Simulation summary

DFT-r2SCAN predicts that HfAgSn2 (#5) has a magnetic moment per atom of 0.00 μB/atom.
DFT-r2SCAN gives BaAgZnO3 (P4/nmm) a formation enthalpy of -1.31 eV/atom.
DFT-r2SCAN predicts that SrYO(BO3) (Pnma) has a formation enthalpy of -3.35 eV/atom.
DFT-r2SCAN predicts that K5BaNb6O18 (P4/mmm) has a compression modulus of 181 GPa.
DFT-r2SCAN predicts that a (13-1)-oriented surface of MoMn5C3 (#8) has an E_surf of 1.89 J m-2.
DFT-r2SCAN gives BaVAg6 (#12) a crystal density of 8.21 g cm⁻³, a decomposition energy ΔEd (compound minus competing phases) of 50 meV/atom, a cohesive energy Ec of 3.06 eV/atom and a density of states at the Fermi level of 0.47 per eV per atom.
r²SCAN+rVV10 gives ScAg3Sb2 (#164) a magnetic moment per atom of 0.00 μB/atom.
r²SCANh predicts that Li31Mg7Mn6N26 (#1) (remark: the magnetic order is undecided) has a magnetic moment per atom of 0.13 μB/atom.